Formula, Symmetry, Case, Method, Mean density of states in a window of roughly ±0.4 eV centred on E_F [states/eV per atom]
hcp magnesium metal, #194, "Ag at a substitutional site (Ag_Mg), 1 in 36", LDA, 0.342